Co3Cr5 (No. 65) | rVV10 (remark: doubtful) | total magnetic moment per atom 0.19 μB per atom
CrOPSi (No. 26) | vdW-DF2 (remark: not the ground state) | total magnetic moment per atom 1.01 μB per atom